Formula & Symmetry & Theory & Result & measured \\
\hline
Ge₁₁Sn₃ & Cm & PET-OMAD-S (machine-learned potential) & bulk elastic modulus 56 GPa & - \\
h-BN & P63/mmc & rev-vdW-DF2 & C33 36.21 GPa; C44 3.93 GPa; polycrystalline Poisson's ratio ν (Hill average) 0.226 & C33 = 35.6 GPa (hexagonal), C44 = 2.52 GPa (hexagonal, pyrolytic), Poisson's ratio = 0.1 (hexagonal, ceramic, hot isostatically pressed, porosity up to 2%) \\